formula, symmetry, case, method, remark, defect formation energy with E_F halfway between the VBM and CBM [eV], q minimizing the formation energy E_f(q) at E_F = E_g/2 above the VBM [e]
cubic AlP, -, "Ge incorporated on the Al sublattice, chemical potentials referenced to the elemental phases", r2SCAN with HSE06 band edges, not checked against measurements, 1.36, 1
2H-MoS2, "P6_3/mmc, hexagonal", "Br incorporated on the S sublattice, chemical potentials referenced to the elemental phases", rev-vdW-DF2 with HSE06 band edges, not checked against measurements, 1.54, 1